Task: estimate the hybrid DFT (HSE06) result for SrNb2O3(PO4)2 [R-3m].
Answer: theoretical min. direct gap 3.38 eV and theoretical band gap including spin-orbit coupling 3.36 eV

Task: estimate the hybrid DFT (HSE06) result for RbHgBrF2 [P21/m].
Answer: theoretical min. direct gap 3.72 eV, theoretical band gap including spin-orbit coupling 3.63 eV and theoretical lowest direct bandgap including spin-orbit interaction 3.66 eV